When Ca<sub>5</sub>Au<sub>4</sub>Ge(110) surface (P4/mmm) (film thickness 7.5 Å) is calculated with r2SCAN+SOC, the density of states within about 0.2 eV of the Fermi level is 0.504 states/eV per atom. We ran PBEsol on Pt2CoNi3Cu6 (Cm) and found that its density of states within about 0.4 eV of the Fermi level is 0.942 states/eV per atom, its spin polarisation near the Fermi level is -36.82 %, its largest spin moment on one atom is 1.591 μB and its energy of mixing from PtNi2Cu3 and PtCo2Cu3 in the Amm2 structure is 8.233 meV/atom. We ran rVV10 on Zr<sub>2</sub>TiS<sub>3</sub>Se<sub>3</sub> (Cm) and found that its volume is 23.6 Å³ per atom. When a (100)-oriented film of Nb<sub>4</sub>SiBi<sub>2</sub> (thickness ≈ 10 Å, indices referred to the ordered cell, V substituted for the outermost Nb) is calculated with HSE03, the calculated band gap is 0.00 eV. We ran SevenNet-l3i5 (machine-learned potential) on Sc<sub>6</sub>MgZnO<sub>2</sub> (Fm-3m) and found that its transverse speed of sound in a polycrystal is 3.152 km/s and its elastic Debye temperature is 406.3 K. When Ti<sub>2</sub>Sn (P6<sub>3</sub>/mmc) is calculated with optB88-vdW, the calculated band gap is 0.00 eV. When the (110) surface of LiNi2Si (Fm-3m) (7.7 Å film) is calculated with HISS (remark: doubtful: it includes the strain energy of another functional's geometry), the surface energy is 1.30 J/m². We ran MACE-MPA-0 (machine-learned potential) on a neutral tin self-interstitial in ZrSn<sub>2</sub>O<sub>6</sub> (P-31m) (27-atom supercell, elemental reference states) and found that its formation energy is 4.94 eV. We ran PBEsol on CaTaGe (P4/nmm) and found that its density of states within about 0.4 eV of the Fermi level is 0.578 states/eV per atom. When Ag<sub>3</sub>GeS<sub>4</sub> (Pmn2<sub>1</sub>) is calculated with HSE06, the density of states within about 0.4 eV of the Fermi level is 0.514 states/eV per atom. When the neutral titanium vacancy in cadmium titanium oxide (Pmc2<sub>1</sub>) (40 atoms per supercell) is calculated with TASK, the net spin moment of the cell is 4 μB and the largest spin moment on one atom is 0.805 μB. When BeZnS<sub>2</sub>(110) surface (I-42d) (film thickness 3.6 Å) is calculated with PBEsol, the electron affinity is 2.84 eV. We ran HSEsol on V<sub>11</sub>Cr(010) surface (Cmmm) (film thickness 18.8 Å) and found that its calculated band gap is 0.00 eV. We ran r2SCAN on BeTlBr<sub>3</sub> (C2/m) and found that its calculated smallest direct gap is 4.184 eV. We ran HSE06 on MgScHf(100) surface (P4/nmm) (film thickness 6.3 Å) (remark: doubtful: it includes the strain energy of another functional's geometry) and found that its surface energy is 1.38 J/m². Experimentally, Ge0.8Si0.2 (alloy, Fd-3m) has a band gap of 0.86 eV (single crystal). When Ge<sub>4</sub>Si (I4<sub>1</sub>/amd) is calculated with HISS, the calculated band gap is 1.19 eV.